Q: What does MACE-MPA-0 (machine-learned potential) give for a neutral Co vacancy (V_Co) (site 2 of 7) in Co7Ge2Si2 [P3m1] (supercell size: 33 atoms, reference: pure elements)?
A: The E_f is 0.65 eV.

Task: estimate the OFR2 result for a neutral Ti-on-Ge antisite in Ti3Mo3Ge2Si [P31m] (27-atom cell, from the pure elements) (remark: doubtful: it includes the strain energy of another functional's geometry).
Answer: E_f 1.82 eV

Task: estimate the r²SCAN result for a neutral Te vacancy (V_Te) (site 4 of 5) in ordered Cd0.4Zn0.6Te [Cm] (supercell size: 30 atoms, reference: pure elements).
Answer: E_f 3.11 eV

Q: What does r²SCAN give for a neutral Ni vacancy (V_Ni) in intermetallic IrRhNiAl3 [P3m1] (supercell size: 36 atoms, reference: pure elements)?
A: The E_f is 0.63 eV.

Q: What does HSE06 give for neutral antisite Pt on the Sb sublattice (Pt_Sb) in SrPt5Sb (strontium platinum antimonide) [P-1] (supercell size: 42 atoms, reference: pure elements) (remark: doubtful: it includes the strain energy of another functional's geometry)?
A: The E_f is 2.67 eV.

Task: estimate the MS1 result for a neutral Te vacancy (V_Te) (site 2 of 2) in MoWS2Te2 [P-3m1] (supercell size: 48 atoms, reference: pure elements) (remark: doubtful: it includes the strain energy of another functional's geometry).
Answer: E_f 1.79 eV

Q: What does MACE-MPA-0 (machine-learned potential) give for a neutral Ru vacancy (V_Ru) (11-fold site) in YRu6P4 (yttrium ruthenium phosphide) [P-6m2] (supercell size: 33 atoms, reference: pure elements)?
A: The E_f is 1.60 eV.

Q: What does GAM give for a neutral La vacancy in La2IrNi4Sb3 [P-4m2] (30-atom cell, from the pure elements) (remark: doubtful: it includes the strain energy of another functional's geometry)?
A: The E_f is 3.41 eV.

Q: What does r²SCAN give for a neutral In vacancy (V_In) in Sr2LaInTe4 (strontium lanthanum indium telluride) [P2/m] (supercell size: 32 atoms, reference: pure elements)?
A: The E_f is 0.55 eV.

Q: What does r²SCAN give for a neutral Al-on-Na antisite in NaAlP2S6 [Fdd2] (40-atom cell, from the pure elements)?
A: The E_f is 3.50 eV.

Task: estimate the HSE06 result for a neutral As vacancy (V_As) (next to 1 Al and 3 Ga) in AlGa2NAs2 [Cm] (supercell size: 36 atoms, reference: pure elements) (remark: doubtful: it includes the strain energy of another functional's geometry).
Answer: E_f 3.19 eV

Q: What does PBEsol give for a neutral C interstitial in ZnAl [P4/nmm] (32-atom cell, Al-rich) (remark: doubtful)?
A: The E_f is 1.36 eV.

Q: What does PET-OMat-S (machine-learned potential) give for a neutral C interstitial in VWRh6 [P-6m2] (24-atom cell, from the pure elements)?
A: The E_f is 1.50 eV.

Task: estimate the HSE06 result for a neutral Ca vacancy (V_Ca) (next to 5 Al and 2 Si) in Ca4Al3Si (calcium aluminum silicide) [Pmm2] (supercell size: 32 atoms, reference: pure elements) (remark: doubtful: it includes the strain energy of another functional's geometry).
Answer: E_f 2.55 eV

Q: What does r²SCAN+D3(BJ) give for a neutral In vacancy (V_In) (site 7 of 7) in In7AsSb6 [R3m] (supercell size: 42 atoms, reference: pure elements) (remark: doubtful: it includes the strain energy of another functional's geometry)?
A: The E_f is 3.13 eV.

Q: What does optB88-vdW give for a neutral Sn vacancy (V_Sn) in intermetallic Mg4Au2Sn [R-3m] (supercell size: 28 atoms, reference: pure elements) (remark: doubtful: it includes the strain energy of another functional's geometry)?
A: The E_f is 0.16 eV.